DFT results

monoclinic PdGeTe₃ (C2/m) by r2SCAN+rVV10 -> electron effective mass mn* (density of states) 0.49 m_0, NC (300 K) 8.7e+18 cm^-3, CB1–CB2 separation 0.97 eV, hole effective mass 0.85 m_0, hole density-of-states effective mass 1.3 m_0, effective density of states in the valence band at 300 K 3.9e+19 cm^-3
tetragonal RbPrSe₄ (P4/nbm) by r2SCAN+rVV10 -> electron effective mass mn* (density of states) 1.9 m_0, NC (300 K) 6.7e+19 cm^-3, CB1–CB2 separation 0.33 eV, hole effective mass 0.47 m_0, hole density-of-states effective mass 1.0 m_0, effective density of states in the valence band at 300 K 2.7e+19 cm^-3
monoclinic HgCr(SeO₄)₂ (C2/m) by DFT-r2SCAN -> electron effective mass mn* (density of states) 3.9 m_0, NC (300 K) 1.9e+20 cm^-3, energy difference from the first conduction band to the next with the same spin 1.24 eV, hole effective mass 2.5 m_0, hole density-of-states effective mass 3.5 m_0, effective density of states in the valence band at 300 K 1.7e+20 cm^-3
triclinic C₁₄H₁₄N₂O₂S₂ (P-1) by r2SCAN+rVV10 -> electron effective mass mn* (density of states) 7.0 m_0, NC (300 K) 4.7e+20 cm^-3, CB1–CB2 separation 0.03 eV, hole effective mass 7.3 m_0, hole density-of-states effective mass 9.7 m_0, effective density of states in the valence band at 300 K 7.6e+20 cm^-3
triclinic Sr₅Ti₂N₆ (P-1) by DFT-r2SCAN -> electron effective mass mn* (density of states) 0.63 m_0, NC (300 K) 1.3e+19 cm^-3, CB1–CB2 separation 0.84 eV, hole effective mass 2.4 m_0, hole density-of-states effective mass 3.5 m_0, effective density of states in the valence band at 300 K 1.6e+20 cm^-3
orthorhombic dipotassium monofluorophosphate (Pnma) by DFT-r2SCAN -> electron effective mass mn* (density of states) 0.53 m_0, NC (300 K) 9.8e+18 cm^-3, CB1–CB2 separation 1.28 eV, hole effective mass 4.1 m_0, hole density-of-states effective mass 5.8 m_0, effective density of states in the valence band at 300 K 3.5e+20 cm^-3
orthorhombic BaGa₄Te₇ (Pmn2₁) by r2SCAN+rVV10 -> electron effective mass mn* (density of states) 1.1 m_0, NC (300 K) 2.8e+19 cm^-3, CB1–CB2 separation 0.30 eV, hole effective mass 0.76 m_0, hole density-of-states effective mass 1.7 m_0, effective density of states in the valence band at 300 K 5.6e+19 cm^-3
orthorhombic CaMgSnO₄ (Imma) by DFT-r2SCAN -> electron effective mass mn* (density of states) 0.37 m_0, NC (300 K) 5.5e+18 cm^-3, CB1–CB2 separation 2.42 eV, hole effective mass 2.7 m_0, hole density-of-states effective mass 3.0 m_0, effective density of states in the valence band at 300 K 1.3e+20 cm^-3